First-principles data

Calculations on *N2H4 → *NH2NH + *H on Mo(110) predosed with fluorine to 7.1 atoms nm⁻² (1.12 nm² cell) with optB88-vdW//rev-vdW-DF2 (remark: the same calculation in rev-vdW-DF2 missed its lab check on clean surfaces' barriers; the layer rearranges into a higher form than its reference, and a lower one may exist; any barrier to entering the layer is left out) yield an energy of the transition state relative to the gas-phase reactant of -0.84 eV.